Calculated properties

RhThSi3 (I4mm) / r²SCAN / states at the Fermi level per eV per atom of its element (Th 6d): 0.34 / states at the Fermi level per eV per atom of its element (Th 5f): 0.27 / states at the Fermi level per eV per atom of its element (Rh 4d): 0.23 / states at the Fermi level per eV per atom of its element (Si 3p): 0.17
ordered Hf0.5Zr0.5Ir3 (P4/mmm) / r²SCAN / states at the Fermi level per eV per atom of its element (Hf 5d): 0.35 / states at the Fermi level per eV per atom of its element (Zr 4d): 0.27 / states at the Fermi level per eV per atom of its element (Ir 5d): 0.63
Sc4P2Se (R-3m) / r²SCAN / states at the Fermi level per eV per atom of its element (Sc 3d): 0.74 / states at the Fermi level per eV per atom of its element (P 3p): 0.038 / states at the Fermi level per eV per atom of its element (Se 4p): 0.057
AlZr5Sb2 (I4/mcm) / r²SCAN / states at the Fermi level per eV per atom of its element (Zr 4d): 0.72 / states at the Fermi level per eV per atom of its element (Al 3p): 0.12 / states at the Fermi level per eV per atom of its element (Sb 5s): 0.008 / states at the Fermi level per eV per atom of its element (Sb 5p): 0.074